A fluorine-for-boron substitution in AlB2-type HfB$_{2}$ (1 in 16) was studied in WC, where its electronic density of states near the Fermi level (within about 0.4 eV) equals 0.184 states/eV per atom.

Within optB86b-vdW, a selenium-for-sulfur substitution (site 4 of 5) in Mo$_{3}$ZrS$_{5}$Te$_{3}$ in No. 156 (1 in 20) is found to have an electronic density of states near the Fermi level (within about 0.4 eV) of 0.287 states/eV per atom, a degree of spin polarisation around E$_{F}$ of 6.12 %, a net spin magnetization integrated over the cell of 1.451 μB and a maximum site-projected spin moment of 0.159 μB.

Within DFT-PBEsol, Cd substituting for Mg in Mg2Cu3Ge in P63/mmc (1 in 12) is found to have an electronic density of states near the Fermi level (within about 0.4 eV) of 0.213 states/eV per atom.

Within HISS, MoNbS$_{2}$Se$_{2}$ in No. 12 is found to have an electronic density of states near the Fermi level (within about 0.4 eV) of 0.309 states/eV per atom.

Cu$_{2}$Pt in No. 141 was studied in optB88-vdW, where its electronic density of states near the Fermi level (within about 0.4 eV) equals 0.506 states/eV per atom.

Within MS0, a neutral tantalum vacancy (next to 14 Ta) in a sheet of Ta$_{5}$Se$_{2}$ (28-atom cell) is found to have an electronic density of states near the Fermi level (within about 0.4 eV) of 0.732 states/eV per atom.

Within PBEsol+D3(BJ)-ATM, a gallium-for-indium substitution in Al$_{2}$InIr$_{3}$ in No. 123 (1 in 4) is found to have an electronic density of states near the Fermi level (within about 0.4 eV) of 0.234 states/eV per atom.

ordered Mo$_{0.75}$W$_{0.25}$Te$_{2}$ in No. 6 was studied in rVV10, where its electronic density of states near the Fermi level (within about 0.4 eV) equals 0.354 states/eV per atom and its enthalpy of mixing ΔH$_{mix}$ from the P21/m end members MoTe$_{2}$ and WTe$_{2}$ equals 0.172 meV atom⁻¹.

A neutral tellurium antisite on the arsenic site in ZnPd$_{7}$As$_{2}$Te$_{2}$ in No. 139 (24-atom cell) was studied in HSE12, where its electronic density of states near the Fermi level (within about 0.4 eV) equals 0.279 states/eV per atom.

Within hybrid DFT (HSE06), a neutral platinum vacancy (site 3 of 3) in Pt$_{3}$Ba in No. 12 (36-atom cell) is found to have an electronic density of states near the Fermi level (within about 0.4 eV) of 0.405 states/eV per atom.

ordered NbWGe$_{1.5}$Si$_{2.5}$ in No. 25 was studied in rSCAN, where its electronic density of states near the Fermi level (within about 0.4 eV) equals 0.260 states/eV per atom.

A germanium-for-phosphorus substitution in B8 AlP (1 in 24) was studied in DFT-PBEsol, where its electronic density of states near the Fermi level (within about 0.4 eV) equals 0.218 states/eV per atom.

Within rMS-RPBEl, ordered Zr$_{1.5}$Ti$_{0.5}$Ge in No. 42 is found to have an electronic density of states near the Fermi level (within about 0.4 eV) of 0.623 states/eV per atom.

Within MS0, Li substituting for Ni in CuAl2-type Ta2Ni in I4/mcm (1 in 8) is found to have an electronic density of states near the Fermi level (within about 0.4 eV) of 0.931 states/eV per atom.

A neutral antimony vacancy in Ga$_{2}$Nb$_{5}$Sb in No. 140 (32-atom cell) was studied in DFT (r2SCAN), where its electronic density of states near the Fermi level (within about 0.4 eV) equals 0.547 states/eV per atom.

A hafnium-for-titanium substitution (site 2 of 2) in Ru$_{2}$TaTi in No. 65 (1 in 6) was studied in DFT (LDA), where its electronic density of states near the Fermi level (within about 0.4 eV) equals 1.086 states/eV per atom.